First-principles data

DFT (r2SCAN) predicts that NbMnN (P4/nmm) has a cell volume per atom of 11.7 Å³ per atom.

r²SCAN+U gives Co2LiF7 (C2/c) a cell volume per atom of 10.8 Å³ per atom.

DFT-PBE predicts that TcZr4 (I4/m) has a cell volume per atom of 21.1 Å³ per atom.

hybrid DFT (HSE06) gives tetragonal LaSeF a cell volume per atom of 20.6 Å³ per atom.